Al13Os4 (space group P-1)
functional: AM05
electronic DOS in a window of about ±0.4 eV centered on the Fermi energy: 0.255 states/eV per atom

Zr2BC (space group R-3m), Hf on the Zr site, 1 in 14
functional: GGA-PBE
electronic DOS in a window of about ±0.4 eV centered on the Fermi energy: 0.389 states/eV per atom

Ti5V3Si8 (space group Cmmm), neutral Si vacancy (next to 4 Si, 6 Ti and 2 V), 32-atom cell
functional: GGA-PBEsol
electronic DOS in a window of about ±0.4 eV centered on the Fermi energy: 0.753 states/eV per atom

SiSn (space group P3m1), Bi on the Sn site (next to 4 Sn), 1 in 12
functional: GGA-PBEsol
electronic DOS in a window of about ±0.4 eV centered on the Fermi energy: 0.229 states/eV per atom